{"formula": "TiTa", "sg": "Cmmm", "xc": "CHGNet 0.3.0 (machine-learned potential)", "wavenumber of the lowest-lying optical phonon at the Brillouin zone centre (negative if imaginary) [cm⁻¹]": 60.90}
{"formula": "Ti2CrMoAl12", "sg": "P4/mmm", "xc": "PET-OMat-S (machine-learned potential)", "wavenumber of the lowest-lying optical phonon at the Brillouin zone centre (negative if imaginary) [cm⁻¹]": 86.51}
{"formula": "Cu2Al3", "sg": "P-3m1", "xc": "r2SCAN meta-GGA", "wavenumber of the lowest-lying optical phonon at the Brillouin zone centre (negative if imaginary) [cm⁻¹]": 129.9}
{"formula": "Zr4HfO10", "sg": "Immm", "xc": "SevenNet-l3i5 (machine-learned potential)", "wavenumber of the lowest-lying optical phonon at the Brillouin zone centre (negative if imaginary) [cm⁻¹]": -155.2}
{"formula": "Al3B3N5Sb", "sg": "Amm2", "xc": "PET-OMAD-S (machine-learned potential)", "wavenumber of the lowest-lying optical phonon at the Brillouin zone centre (negative if imaginary) [cm⁻¹]": -221.3}
{"formula": "Cu2BiBr", "sg": "P-6m2", "xc": "PET-OMat-S (machine-learned potential)", "wavenumber of the lowest-lying optical phonon at the Brillouin zone centre (negative if imaginary) [cm⁻¹]": -25.67}
{"formula": "Rb2PbCdI6", "sg": "P4/mmm", "xc": "PET-MAD-S 1.6 (machine-learned potential)", "wavenumber of the lowest-lying optical phonon at the Brillouin zone centre (negative if imaginary) [cm⁻¹]": -36.03}
{"formula": "Ni5B", "sg": "I4/mmm", "xc": "PET-OMat-S (machine-learned potential)", "wavenumber of the lowest-lying optical phonon at the Brillouin zone centre (negative if imaginary) [cm⁻¹]": 24.91}
{"formula": "Ba2SrPbO", "sg": "P4/mmm", "case": "+3.6% biaxial strain in the (001) plane, other dimensions held", "xc": "DFT (PBE)", "wavenumber of the lowest-lying optical phonon at the Brillouin zone centre (negative if imaginary) [cm⁻¹]": 29.81}
{"formula": "NaLuO2", "sg": "I4_1/amd", "case": "+0.75% biaxial strain parallel to (001)", "xc": "DFT (PBE)", "wavenumber of the lowest-lying optical phonon at the Brillouin zone centre (negative if imaginary) [cm⁻¹]": 92.41, "average ε∞": 3.647, "static refractive index n(0) averaged over directions": 1.910, "birefringence n∥ − n⊥ relative to the optic axis": 0.016}
{"formula": "CaCdBr4", "sg": "P2/m", "xc": "PET-OMat-S+D3(BJ) (machine-learned potential)", "wavenumber of the lowest-lying optical phonon at the Brillouin zone centre (negative if imaginary) [cm⁻¹]": 46.48}
{"formula": "SbBiO4", "sg": "Cmcm", "xc": "DFT (PBEsol)", "wavenumber of the lowest-lying optical phonon at the Brillouin zone centre (negative if imaginary) [cm⁻¹]": -152.1}
{"formula": "YVB4", "sg": "Pmmm", "xc": "PET-OMAD-S (machine-learned potential)", "wavenumber of the lowest-lying optical phonon at the Brillouin zone centre (negative if imaginary) [cm⁻¹]": 245.7}
{"formula": "LaHg2", "sg": "P6/mmm", "case": "-2% biaxial strain parallel to (0001)", "xc": "DFT (PBEsol)", "wavenumber of the lowest-lying optical phonon at the Brillouin zone centre (negative if imaginary) [cm⁻¹]": 46.96}
{"formula": "Ga5AlN5As", "sg": "Cm", "xc": "SevenNet-l3i5 (machine-learned potential)", "wavenumber of the lowest-lying optical phonon at the Brillouin zone centre (negative if imaginary) [cm⁻¹]": 74.89}
{"formula": "B2 MgAg", "sg": "Pm-3m", "case": "-1.5% biaxial strain parallel to (111)", "xc": "SevenNet-0 (machine-learned potential)", "wavenumber of the lowest-lying optical phonon at the Brillouin zone centre (negative if imaginary) [cm⁻¹]": 165.1}
{"formula": "ReO3-type WO3", "case": "-0.8% biaxial strain parallel to (110)", "xc": "WC", "wavenumber of the lowest-lying optical phonon at the Brillouin zone centre (negative if imaginary) [cm⁻¹]": -260.6}
{"formula": "sinoite (Si2N2O)", "case": "-3.6% biaxial (010) strain at constant perpendicular cell length", "xc": "PET-OMAD-S+D3(BJ) (machine-learned potential)", "wavenumber of the lowest-lying optical phonon at the Brillouin zone centre (negative if imaginary) [cm⁻¹]": 203.9}
{"formula": "θ-TaN", "xc": "r2SCAN meta-GGA", "wavenumber of the lowest-lying optical phonon at the Brillouin zone centre (negative if imaginary) [cm⁻¹]": 530.1}
{"formula": "CdZn3O4", "sg": "Cm", "xc": "SevenNet-0 (machine-learned potential)", "wavenumber of the lowest-lying optical phonon at the Brillouin zone centre (negative if imaginary) [cm⁻¹]": 67.31}
{"formula": "Al3PAs2", "sg": "P63mc", "xc": "GFN1-xTB (tight binding)", "wavenumber of the lowest-lying optical phonon at the Brillouin zone centre (negative if imaginary) [cm⁻¹]": 37.21}
{"formula": "alpha-Sr3P2O8", "case": "+1.6% biaxial strain parallel to (0001)", "xc": "DFT-LDA", "wavenumber of the lowest-lying optical phonon at the Brillouin zone centre (negative if imaginary) [cm⁻¹]": 46.69, "average ε∞": 3.211, "static refractive index n(0) averaged over directions": 1.792, "birefringence n∥ − n⊥ relative to the optic axis": 0.011}
{"formula": "Hg2SSe", "sg": "P3m1", "xc": "PET-MAD-S 1.6 (machine-learned potential)", "wavenumber of the lowest-lying optical phonon at the Brillouin zone centre (negative if imaginary) [cm⁻¹]": 21.22}
{"formula": "Ca2AlTaO6", "sg": "I4/m", "xc": "MACE-MPA-0 (machine-learned potential)", "wavenumber of the lowest-lying optical phonon at the Brillouin zone centre (negative if imaginary) [cm⁻¹]": -119.3}